First-principles data

We ran r2SCAN on PdK2H5 in P4/mmm and found that its total magnetic moment per atom is 0.0 μB/atom.

We ran HSE06+D3 on ZnKSb in P4/nmm and found that its calculated electronic band gap is 0.0 eV.